Simulation summary

* ZnSe (F-43m) with a substitutional copper concentration of 1.4×10²¹ cm⁻³ (6.25% of the zinc sublattice), non-SOC calculation, ordered array of neutral impurities, host at its undoped r2SCAN lattice constants: r2SCAN meta-GGA (remark: the same calculation in HSE06 missed its lab check; the band is ill-defined at some k-points) blue shift of the absorption edge 0.138 eV